First-principles data

At the MACE-MPA-0 (machine-learned potential) level, triclinic Sc8Te7Se5 [P1, no. 1] shows a formation energy of -1.44 eV per atom.
At the DFT-LDA level, a neutral iodine-on-bromine antisite in tetragonal Y2O2BrI [P4mm, no. 99] (48-atom supercell, referenced to the pure elements) (remark: doubtful: it includes the strain energy of another functional's geometry) shows a formation energy of 0.41 eV.
At the DFT (PBEsol) level, monoclinic BaSrAl2Nb2O10 [C2, no. 5] shows an energy of mixing from SrAlNbO5 and BaAlNbO5 in the C2/c structure of -0.998 meV/atom.
According to DFT (PBEsol), orthorhombic In2Ga3AsSb4 [Imm2, no. 44] has a bulk modulus of 50 GPa.
According to DFT-LDA, mercury substituting for gallium in tetragonal AgGaTe2 (silver gallium telluride) [I-42d, no. 122] (1 in every 8 substituted) has a substitution energy of 0.87 eV.
At the optB88-vdW level, tetragonal Mg2ZrPt9 [P4/mmm, no. 123] shows a density of states within about 0.4 eV of the Fermi level of 0.705 states/eV per atom.
According to r2SCAN+SOC, the (100) tetragonal HfNb2Si2 surface [P4/mbm, no. 127] (6.8 Å thick film) has a work function of 4.09 eV.
At the vdW-DF3-opt2 level, NbRuGe [P-6m2] shows a density of states within about 0.4 eV of the Fermi level of 0.557 states/eV per atom.
At the DFT (PBEsol) level, rhombohedral NiAgCu2 [R3m, no. 160] shows a bulk modulus of 163 GPa.
According to hybrid DFT (HSE06), Pt8Ag [P-31m] (remark: doubtful: it includes the strain energy of another functional's geometry) has a formation energy of 0.02 eV per atom.
According to DFT (PBEsol), cubic WRhNi4 [F-43m, no. 216] has a volume of 11.5 Å³ per atom.
At the DFT (r2SCAN) level, a slab cut parallel to the (0001) plane of Pt2Au (roughly 14 Å in thickness, a {111} face of the cubic parent, outermost platinum substituted with nickel) (remark: doubtful: the cell isn't fully relaxed) shows a density of states within about 0.2 eV of the Fermi level of 0.908 states/eV per atom, a spin polarisation near the Fermi level of -40.92 % and a largest spin moment on one atom of 0.947 μB.
At the DFT (r2SCAN) level, the (001) monoclinic Hf2RuAu6 surface [C2/m, no. 12] (18.5 Å thick film) shows a density of states within about 0.2 eV of the Fermi level of 0.329 states/eV per atom.
At the DFT (PBEsol) level, orthorhombic Fe5CoPt4 [Pmmm, no. 47] shows a lattice constant a of 2.667 Å, a lattice constant b of 3.654 Å, a lattice constant c of 13.28 Å, a density of 14.35 g/cm³, a mean distance to the nearest neighbour of 2.560 Å and a shortest distance between two atoms of 2.378 Å.
At the DFT (r2SCAN) level, a slab cut parallel to the (100) plane of Zr2PtSi2Ge (roughly 8 angstroms thick, using the ordered phase's crystallographic axes, outermost germanium atoms replaced by titanium) shows a density of states within about 0.2 eV of the Fermi level of 0.506 states/eV per atom, a spin polarisation near the Fermi level of -6.43 % and a largest spin moment on one atom of 1.022 μB.
At the r2SCAN+SOC level, the (10-10) hexagonal La3ZnAl3Si2 surface [P-62m, no. 189] (12.5 Å thick film) shows a density of states within about 0.2 eV of the Fermi level of 0.325 states/eV per atom.
According to DFT-LDA, tetragonal Mg3Zn3B2N6 [I4mm, no. 107] (remark: doubtful: it includes the strain energy of another functional's geometry) has an energy of mixing from Mg3BN3 and Zn3BN3 in the P4/mmm structure of -26.40 meV/atom.
According to HISS+SOC, the (100) tetragonal KHBr2 surface [I4/mcm, no. 140] (3.6 Å thick film) (remark: doubtful: it includes the strain energy of another functional's geometry) has a surface energy of 0.12 J/m².
At the hybrid DFT (HSE06) level, the (11-20) wurtsalt ZnZrN2 surface [P3m1, no. 156] (9.8 Å thick film) shows a computed band gap of 3.28 eV.
At the hybrid DFT (HSE06) level, Sb substituting for Se (site 2 of 3) in a sheet of CuNb2Se6 (1 in 18) shows a substitution energy of 1.41 eV.
At the DFT (r2SCAN) level, Mo substituting for Mn in MnAl [Pm-3m] (1 in 16) shows a lattice constant a of 3.041 Å, a mean distance from the doped site to its 8 nearest neighbours of 2.652 Å and a change in volume per atom of 0.983 %.
At the SOGGA11 level, a neutral sulfur-on-lead antisite (next to 6 Se) in triclinic Pb6SSe4Te [P1, no. 1] (36-atom supercell, referenced to the pure elements) (remark: doubtful: it includes the strain energy of another functional's geometry) shows a formation energy of 3.89 eV.
According to TM, iron substituting for calcium in scheelite-type calcium molybdate (1 in every 4 substituted) (remark: doubtful: it includes the strain energy of another functional's geometry) has a substitution energy of 6.13 eV.
According to GAM, a neutral gallium-on-magnesium antisite (12-fold site) in monoclinic Mg4CuGa [C2/c, no. 15] (24-atom supercell, referenced to the pure elements) (remark: doubtful: it includes the strain energy of another functional's geometry) has a formation energy of -0.34 eV.